We ran MEAM (force field) on Al (under biaxial strain of +2% in the (001) plane, other dimensions fixed) and found that its strain energy is 6.577 meV atom⁻¹ and its half-trace of the in-plane stress tensor (compression negative) is 3.042 GPa.

We ran BKS (force field) on SiO₂ in C2 (ε_biax = +0.75% in the (001) plane) and found that its strain energy is 0.832 meV atom⁻¹ and its half-trace of the in-plane stress tensor (compression negative) is 1.006 GPa.

We ran GFN1-xTB (tight binding) on Ge7Si in Amm2 (+4.5% shear strain between [001] and [100]) and found that its strain energy is 6.110 meV atom⁻¹ and its shear stress is 1.791 GPa.

We ran optB88-vdW on CdI2-type PtSe₂ (ε_biax = -3% in the (0001) plane) (remark: doubtful: it relaxed to a cell whose proportions differ from the given one's by over 8%) and found that its strain energy is 17.63 meV atom⁻¹ and its half-trace of the in-plane stress tensor (compression negative) is -4.419 GPa.

We ran PET-OMat-S (machine-learned potential) on Al₃Ga₂P₂As₃ in Cm (ε_biax = +1.2% in the (001) plane) and found that its strain energy is 2.366 meV atom⁻¹ and its half-trace of the in-plane stress tensor (compression negative) is 1.405 GPa.

We ran MACE-MPA-0 (machine-learned potential) on the silver tantalum niobium oxide Ag₂TaNbO₆ in R3 (under biaxial strain of +2% in the (0001) plane, other dimensions fixed) and found that its strain energy is 8.486 meV atom⁻¹ and its half-trace of the in-plane stress tensor (compression negative) is 4.925 GPa.

We ran PET-OMat-S (machine-learned potential) on the mercury zinc sulfide HgZn₃S₄ in P3m1 (shear strain of +2.25% between the [11̄00] and [112̄0] directions) and found that its strain energy is 0.850 meV atom⁻¹ and its shear stress is 0.567 GPa.

When Ge₂BiSbTe₅ in R3m (under biaxial strain of -1.5% in the (0001) plane, other dimensions fixed) is calculated with LDA, the strain energy is 4.557 meV atom⁻¹ and the half-trace of the in-plane stress tensor (compression negative) is -1.622 GPa.